[LAK] O vacancy in monoclinic HfO2(010) stack with TiN(001) electrodes and 3.7 extra O per nm², 4-fold Hf-coordinated site in m-HfO2, 9.6 Å from the electrode's outermost plane at interface 1, 9.4×10¹³ cm⁻² (remark: one site in one model; includes a wider rearrangement of the stack; not checked against measurements): E^f at EF of the metal electrode, vs. O2 molecules = 6.66 eV, scavenging energy to move this site's O into the electrode (negative if favourable), on an inner site of the electrode's N, which is pushed towards the interface or into it = 7.93 eV, ΔE(O at this site + existing V_N in electrode → O on the N site), negative if downhill = 2.47 eV, ΔE for O transfer from this site to the nearest interface (negative = exothermic) = 4.38 eV